Calculated properties

According to rev-vdW-DF2, CdSiSe2 [P-6m2] (uniaxial strain ∥ [0001]: -3%, transverse dimensions constant) has a mean distance to the closest neighbouring atom of 2.508 Å, a shortest center-to-vertex distance in the Cd coordination polyhedron of 2.685 Å and a d_max from Cd to its first coordination shell of 2.730 Å.
At the GFN1-xTB (tight binding) level, WMo3S3Se5 [P3m1] (-3.6% biaxial strain in the (0001) plane, other dimensions held) (remark: doubtful: it relaxed to a cell whose proportions differ from the given one's by over 8%) shows an electron band mass of 1.00 m_0.
At the PET-OMat-S (machine-learned potential) level, NbTaCN [P6_3mc] ((0001) plane strained biaxially by -0.8%) shows an atomic volume of 11.3 A^3/atom.
At the DFT-PBEsol level, InScN2 [R-3m] ((0001) plane strained biaxially by -0.5%) shows a strain-induced change in total energy of 0.824 meV/atom and a mean in-plane stress σ_∥ (positive = tensile) of -2.249 GPa.
At the DFT-PBEsol level, layered CoLiO2 shows a directionally averaged hole effective mass (harmonic mean) of 3.849 m_0.
According to DFT-PBE, InLiO [P4/mmm] has an atomic volume of 14.0 A^3/atom.
At the DFT-PBEsol level, ZnGaScO4 [Imma] shows an enthalpy of formation of -2.41 eV/atom.
At the DFT-PBEsol level, a 2D sheet of In4TeSeS2 shows an electron band mass of 0.20 m_0.
At the DFT (LDA) level, ReVSe4 [P-6m2] (constrained to the MoReSe4 lattice) shows a density of states within about 0.2 eV of the Fermi energy of 0.973 states/eV per atom and a maximum site-projected spin moment of 0.000 μB.
At the DFT-PBE level, orthorhombic tridymite (SiO2) [C222_1] ((100) plane strained biaxially by +2%) shows a computed band-gap energy of 5.39 eV. In the lab, unstrained SiO2 (phase not stated) shows a band gap of 8.8 eV.
At the DFT-r2SCAN level, Ru2Pt2GeSi3 [Pm] ((001) plane strained biaxially by +1.5%) shows a lattice parameter a of 5.754 Å, a b-axis length of 3.248 Å, a length of lattice vector c of 6.311 Å, a ρ of 10.55 g cm⁻³, a mean distance to the closest neighbouring atom of 2.435 Å and a shortest center-to-vertex distance in the Si coordination polyhedron of 2.421 Å.
At the MACE-MPA-0 (machine-learned potential) level, ZrAl2BaO6 [P4/mmm] shows a Hill shear modulus of 109.6 GPa, an aggregate Young's modulus Y (VRH) of 272.2 GPa, an elastic modulus C11 of 286.4 GPa, an elastic modulus C12 of 153.6 GPa, an elastic modulus C13 of 100.5 GPa and an elastic modulus C33 of 298.6 GPa.
According to DFT-PBEsol, NiPtFe2 [Cmmm] ((010) plane strained biaxially by -3%) has a lattice parameter a of 4.971 Å, a b-axis length of 7.519 Å, a length of lattice vector c of 2.530 Å, a ρ of 12.84 g cm⁻³, a mean distance to the closest neighbouring atom of 2.486 Å and a shortest center-to-vertex distance in the Fe coordination polyhedron of 2.486 Å.
At the DFT-PBEsol level, NiPtMn [P3m1] (remark: not the ground state) shows a directionally averaged resistivity–mean free path product of 6.470 10⁻¹⁶ Ω m², a resistivity–mean free path product in the basal plane of 5.709 10⁻¹⁶ Ω m² and a ρ × λ parallel to the c axis of 8.819 10⁻¹⁶ Ω m².
At the RPBE level, ZrPbO3 [Amm2] ((100) plane strained biaxially by -3%) shows a strain-induced change in total energy of 19.60 meV/atom and a mean in-plane stress σ_∥ (positive = tensile) of -7.098 GPa.
According to SevenNet-l3i5 (machine-learned potential), In2Ga2Al3P7 [I-4m2] has an elastic modulus C44 of 47.86 GPa, a Voigt-Reuss-Hill Poisson ratio ν_VRH of 0.270, an estimated Vickers hardness (empirical correlation) of 5.741 GPa, a longitudinal sound velocity v_l (polycrystalline) of 5.845 km/s, a polycrystalline shear wave velocity of 3.279 km/s and an elastic Debye temperature θ_D of 385.6 K.
According to DFT-PBEsol, Si2CGe [P3m1] has a density of states within about 0.2 eV of the Fermi energy of 0.243 states/eV per atom.
At the DFT-PBE level, GaAlP2 [R3m] (+1.5% uniaxial strain along [1-100]) shows an average transverse strain of -0.340 %.
At the SevenNet-0 (machine-learned potential) level, Ge3Si13 [Cm] (+1% [100] uniaxial strain) shows a strain-induced change in total energy of 0.742 meV/atom and a stress along the uniaxial loading direction (positive for tension) of 1.140 GPa.
According to PBE+D3(BJ), B2NP [P-6m2] (at 4.5 GPa) has a lattice parameter a of 2.891 Å, a length of lattice vector c of 6.040 Å, a ρ of 2.529 g cm⁻³, a mean distance to the closest neighbouring atom of 1.669 Å, a shortest center-to-vertex distance in the B coordination polyhedron of 1.669 Å and a d_max from B to its first coordination shell of 1.669 Å.
At the DFT-PBE level, SnGe [P6_3mc] (at p = 6 GPa) shows an atomic volume of 27.1 A^3/atom.
According to DFT-HSE06, a 2D sheet of W2S3Se (isotropic in-plane strain of +1%) has a computed band-gap energy of 2.12 eV.
At the GFN1-xTB (tight binding) level, WMo3S8 [P-6m2] (remark: doubtful: it relaxed to a cell whose proportions differ from the given one's by over 8%) shows an elastic modulus C13 of 12.17 GPa, an elastic modulus C33 of 82.55 GPa, an elastic modulus C44 of 7.84 GPa and a Voigt-Reuss-Hill Poisson ratio ν_VRH of 0.291.
According to AM05, Zr3HfO8 [P-4m2] ((100) plane strained biaxially by +1.5%) has an atomic volume of 11.3 A^3/atom.